Calculated properties

collision-limit rate theory on ωB97M-V//ωB97X-D3(BJ) gives the protonolysis reaction WOF4(g) + HCOOH(g) → WO(HCOO)F3(g) + HF(g) (remark: this method missed its lab check on rates; no saddle was found, and the real rate may be far lower) a log10 of an upper bound on the rate constant in cm³ molecule⁻¹ s⁻¹ (100 °C, high-pressure limit) of -12.6, a log10 of an upper bound on the rate constant in cm³ molecule⁻¹ s⁻¹ (200 °C, high-pressure limit) of -12.1, a log10 of an upper bound on the rate constant in cm³ molecule⁻¹ s⁻¹ (300 °C, high-pressure limit) of -11.7 and a log10 of an upper bound on the rate constant in cm³ molecule⁻¹ s⁻¹ (400 °C, high-pressure limit) of -11.5.
collision-limit rate theory on PBE0-D3(BJ)//ωB97X-D3(BJ) gives the gas-phase ligand exchange ScCp2Cl + AlH3 → ScHCp2 + AlH2Cl (remark: not checked against measurements; no saddle was found, and the real rate may be far lower; the pair may be trapped as a complex) a log10 of an upper bound on the rate constant in cm³ molecule⁻¹ s⁻¹ (100 °C, high-pressure limit) of -16.4, a log10 of an upper bound on the rate constant in cm³ molecule⁻¹ s⁻¹ (200 °C, high-pressure limit) of -14.7, a log10 of an upper bound on the rate constant in cm³ molecule⁻¹ s⁻¹ (300 °C, high-pressure limit) of -13.6 and a log10 of an upper bound on the rate constant in cm³ molecule⁻¹ s⁻¹ (400 °C, high-pressure limit) of -12.9.
collision theory for hard spheres 5 Å across predicts that the formation of Al(SiHF2)(CH3)2 from AlH(CH3)2 and SiF2 via gas-phase insertion (remark: not checked against measurements; no saddle was found, and the real rate may be far lower; may be far slower at low pressure) has a log10 of an upper bound on the rate constant in cm³ molecule⁻¹ s⁻¹ (100 °C, high-pressure limit) of -9.4, a log10 of an upper bound on the rate constant in cm³ molecule⁻¹ s⁻¹ (200 °C, high-pressure limit) of -9.3, a log10 of an upper bound on the rate constant in cm³ molecule⁻¹ s⁻¹ (300 °C, high-pressure limit) of -9.3 and a log10 of an upper bound on the rate constant in cm³ molecule⁻¹ s⁻¹ (400 °C, high-pressure limit) of -9.3.
collision-limit rate theory on PW6B95-D3(BJ)//ωB97X-D3(BJ) predicts that the protolytic ligand substitution of ScCl3(g) with CH3CH(CH3)OH(g) that produces Sc(CH3CH(CH3)O)Cl2(g) and releases HCl(g) (remark: the same calculation in ωB97M-V missed its lab check on rates; no saddle was found, and the real rate may be far lower; the pair may be trapped as a complex) has a log10 of an upper bound on the rate constant in cm³ molecule⁻¹ s⁻¹ (100 °C, high-pressure limit) of -11.5, a log10 of an upper bound on the rate constant in cm³ molecule⁻¹ s⁻¹ (200 °C, high-pressure limit) of -11.3, a log10 of an upper bound on the rate constant in cm³ molecule⁻¹ s⁻¹ (300 °C, high-pressure limit) of -11.1 and a log10 of an upper bound on the rate constant in cm³ molecule⁻¹ s⁻¹ (400 °C, high-pressure limit) of -11.0.
collision theory for hard spheres 5 Å across gives the protonolysis reaction RhCl(CO)2(g) + HI(g) → RhI(CO)2(g) + HCl(g) (remark: not checked against measurements; no saddle was found, and the real rate may be far lower) a log10 of an upper bound on the rate constant in cm³ molecule⁻¹ s⁻¹ (100 °C, high-pressure limit) of -9.6, a log10 of an upper bound on the rate constant in cm³ molecule⁻¹ s⁻¹ (200 °C, high-pressure limit) of -9.5, a log10 of an upper bound on the rate constant in cm³ molecule⁻¹ s⁻¹ (300 °C, high-pressure limit) of -9.5 and a log10 of an upper bound on the rate constant in cm³ molecule⁻¹ s⁻¹ (400 °C, high-pressure limit) of -9.5.
collision-limit rate theory on ωB97M-V//ωB97X-D3(BJ) predicts that the gas-phase ligand exchange HfF4 + AlH3 → HfHF3 + AlH2F (remark: not checked against measurements; no saddle was found, and the real rate may be far lower; the pair may be trapped as a complex) has a log10 of an upper bound on the rate constant in cm³ molecule⁻¹ s⁻¹ (100 °C, high-pressure limit) of -11.6, a log10 of an upper bound on the rate constant in cm³ molecule⁻¹ s⁻¹ (200 °C, high-pressure limit) of -10.8, a log10 of an upper bound on the rate constant in cm³ molecule⁻¹ s⁻¹ (300 °C, high-pressure limit) of -10.4 and a log10 of an upper bound on the rate constant in cm³ molecule⁻¹ s⁻¹ (400 °C, high-pressure limit) of -10.0.
collision theory for hard spheres 5 Å across predicts that the formation of SiH2ISiH2I from SiH2I2 and SiH2 via gas-phase insertion (remark: not checked against measurements; no saddle was found, and the real rate may be far lower; may be far slower at low pressure) has a log10 of an upper bound on the rate constant in cm³ molecule⁻¹ s⁻¹ (100 °C, high-pressure limit) of -9.4, a log10 of an upper bound on the rate constant in cm³ molecule⁻¹ s⁻¹ (200 °C, high-pressure limit) of -9.3, a log10 of an upper bound on the rate constant in cm³ molecule⁻¹ s⁻¹ (300 °C, high-pressure limit) of -9.3 and a log10 of an upper bound on the rate constant in cm³ molecule⁻¹ s⁻¹ (400 °C, high-pressure limit) of -9.2.
collision theory for hard spheres 5 Å across predicts that the formation of Zn(SiCl3)Cl from ZnCl2 and SiCl2 via gas-phase insertion (remark: not checked against measurements; no saddle was found, and the real rate may be far lower; may be far slower at low pressure) has a log10 of an upper bound on the rate constant in cm³ molecule⁻¹ s⁻¹ (100 °C, high-pressure limit) of -9.5, a log10 of an upper bound on the rate constant in cm³ molecule⁻¹ s⁻¹ (200 °C, high-pressure limit) of -9.5, a log10 of an upper bound on the rate constant in cm³ molecule⁻¹ s⁻¹ (300 °C, high-pressure limit) of -9.4 and a log10 of an upper bound on the rate constant in cm³ molecule⁻¹ s⁻¹ (400 °C, high-pressure limit) of -9.4.